At the r2SCAN molecular dynamics level, one impact of a neutral 4 eV Xe atom on clean (111)-oriented platinum surface (impact at 45° to the surface normal on a slab at 0 K, incoming line at perpendicular distances of 0.94 and 1.90 Å from two uppermost Pt atoms, depth positive below the highest host atom and negative above) (remark: the total energy wasn't well conserved; one trajectory, not a mean) shows a projectile KE after 1.3 fs of 4.07 eV, a projectile KE after 27.2 fs of 4.10 eV, a projectile KE after 53.6 fs of 4.12 eV, a projectile KE after 80.1 fs of 4.05 eV, a projectile KE after 107.3 fs of 3.42 eV and a projectile KE after 125.1 fs of 2.71 eV.
At the harmonic transition-state theory on rev-vdW-DF2 level, the reaction of adsorbed H$_{2}$ with adsorbed O to form adsorbed OH and adsorbed H on molybdenum (321) (remark: this method missed its lab check on barriers) shows a lg(k$_{f}$/s⁻¹) at 200 °C, site-normalised, unit coverages of 3.4, a lg(k$_{f}$/s⁻¹) at 300 °C, site-normalised, unit coverages of 5.0, a lg(k$_{f}$/s⁻¹) at 400 °C, site-normalised, unit coverages of 6.2 and a lg(k$_{rev}$/s⁻¹) at 300 °C, site-normalised, unit coverages of 3.2.
At the HSE06 ΔSCF on r2SCAN geometries level, amorphous InGaZnO4 of low density (5.53 g/cm³) (defect-free, quenched sample 3) (remark: such values missed their lab check; a learned potential made the glass) shows an avg. O 1s − In 3d BE separation shift (sample minus In$_{2}$O$_{3}$ crystal) of 0.17 eV, an average O 1s − Ga 2p core-level binding energy difference minus that of crystalline β-Ga$_{2}$O$_{3}$ of -0.19 eV and an avg. O 1s − Zn 2p BE separation shift (sample minus ZnO crystal) of -0.34 eV.
At the PBEsol ΔSCF on r2SCAN+rVV10 geometries level, a Hf atom (bonded to 4 F, and to O of the surface) of intact adsorbed HfF4 on O-precovered Ru(0001) (0.25 ML, hcp sites, 2×2) (coverage = 0.99/nm2) (remark: its lab check passed, but had no case like this; its calibration, in a metal, may not carry over; less sure for a transition metal in a compound) shows a Hf 4f7/2 binding energy (referenced to the Fermi level, calibrated to one measured line) of 16.17 eV.
According to ωB97M-V/SMD//B3LYP-D4, the reaction H$_{2}$O + GeH$_{2}$F(GeH$_{3}$) → H$_{2}$ + GeHF(OH)(GeH$_{3}$) in aqueous solution (in pure water, 1 M undissociated molecules, continuum solvation only) (remark: checked against only a few measurements) has a free energy of reaction ΔG$_{r}$ (T = 25 °C) of -18.3 kJ mol⁻¹ and an electronic energy difference ΔE$_{el}$ (products minus reactants) of -7.9 kJ mol⁻¹.
According to r2SCAN, a Tc-for-Ga substitution in β-Ga$_2$O$_3$ (Ga site, CN = 6 (O), d$_{avg}$ = 2.00 Å, M = 2 μB (q = +2), 3 μB (q = +1)) (remark: the host also self-traps holes; such energies were too low in their lab check) has a vertical photoionisation energy for hole release from charge state +2 of 1.17 eV.
At the r2SCAN with HSE06 band edges level, Pd on Cu's site in Cu2O (Pn-3m) shows an upper limit of the stable charge-state range of 1 e and a lower end of the stable charge-state range of -1 e.
According to r2SCAN+rVV10, polar orthorhombic (Pca21) HfO2 with Mg on 3.12% of the cation sites and compensating vacancies on 1.56% of the O sites ((001) film at +1% biaxial strain, one quasi-random Hf31MgO63 cell, uniform polarization reversal through the tetragonal structure) (remark: the tetragonal structure is distorted) has a V/N$_{cation}$ at the transition state of 33.64 Å³ and a computed E$_{g}$ (at the transition state) of 4.7 eV.
According to r2SCAN, an In atom (bonded to 5 O; to 6 O without the defect; 3.89 Å from the defect) at interstitial H (charge -1; as a hydroxyl; nearest metals Ga at 2.4 Å, In at 2.6 Å, In at 2.7 Å, Ga at 2.8 Å and Ga at 2.9 Å) in amorphous In-Ga oxide (In:Ga = 1:1) (remark: such values missed their lab check, which had only other elements; a learned potential made the glass; the structure isn't a minimum in HSE06; metals trap two of the electrons, and in HSE06 such forms are almost never as stable as charge +1; includes a lasting rearrangement of the glass) has a nuclear quadrupole interaction constant C_Q(¹¹⁵In) of -112 MHz and an EFG tensor asymmetry of 0.33.
At the ωB97X-D3(BJ) level, the gas-phase reaction Hf(N(CH3)2)4 + Si(NH2)4 → Hf(NHSi(NH2)3)(N(CH3)2)3 + HN(CH3)2 (second reactant: a molecular model of an amino group; surface modeled: silicon nitride) (remark: the new group bends back onto the metal, which a surface may not allow) shows a 298 K reaction entropy at 1 bar of 0.7 J/(mol K) and a ΔZPE of reaction of 3.7 kJ mol⁻¹.
According to CCSD(T)//ωB97X-D3(BJ), gas-phase ligand exchange between SiHCl$_{3}$ and BH$_{3}$ to form SiH$_{2}$Cl$_{2}$ and BH$_{2}$Cl (remark: not checked against measurements) has a H(products) − H(reactants) at 298 K of -5.5 kJ mol⁻¹.
At the rev-vdW-DF2 level, the reaction CHNH* → HCN* + H* on Al-terminated Al3Ta(110) (remark: not checked against measurements) shows a reaction energy relative to isolated adsorbed species, without coadsorbate interactions of 0.49 eV.
According to PBEsol, tetragonal (P42/nmc) HfO$_{2}$ co-doped with 6.25 at.% Y and 6.25 at.% Nb (cation basis) (fully relaxed Hf$_{28}$Y$_{2}$Nb$_{2}$O$_{64}$ supercell, one special quasi-random structure) (remark: the same calculation in r2SCAN+rVV10 missed its lab check) has an energy relative to the polar orthorhombic Pca2_1 phase of 48.4 meV per formula unit.
According to r2SCAN, a Ga atom (bonded to 5 O; 3.55 Å from the defect) at an O vacancy (charge +2; the missing O was bonded to 2 In and 1 Zn; nearest metals In at 2.2 Å, In at 2.5 Å, Zn at 2.7 Å, Ga at 3.4 Å and Ga at 3.5 Å) in amorphous In-Ga-Zn-O (In:Ga:Zn = 1:3:2) (remark: not checked against measurements; a learned potential made the glass; includes a lasting rearrangement of the glass; without the cell's charged background, about 0.2 eV higher per unit of positive charge; with the core hole its sign may differ) has an initial-state contribution to the Ga 1s binding energy shift from the average over Ga atoms in the defect-free film of 0.17 eV and an initial-state Ga 1s core-level binding energy shift relative to the same atom in the defect-free structure of 0.37 eV.
According to rev-vdW-DF2 on r2SCAN+rVV10 geometries, one Fe atom on free-standing pristine graphene (remark: not checked against measurements; assumes that the spin changes freely) has a through-sheet diffusion barrier from where the atom lands of 6.48 eV.
At the HSE06 level, a native C interstitial ($\mathrm{C_{i}}$) in 4H-SiC (total magnetic moment 2 μB for q = 0 and 1 μB for q = -1, metastable configuration at q = 0) (remark: such values missed their lab check) shows a relaxation energy in charge state 0, from the equilibrium geometry of charge state -1 of 1.05 eV, a mean number of phonons emitted (Huang–Rhys factor) on relaxing in charge state 0 from the charge -1 geometry of 24, an effective harmonic phonon energy of the q = 0 potential energy curve in the 0/-1 configuration coordinate diagram of 42 meV, a relaxation energy in charge state -1, from the equilibrium geometry of charge state 0 of 0.82 eV, a mean number of phonons emitted (Huang–Rhys factor) on relaxing in charge state -1 from the charge 0 geometry of 14 and an effective harmonic phonon energy of the q = -1 potential energy curve in the 0/-1 configuration coordinate diagram of 55 meV.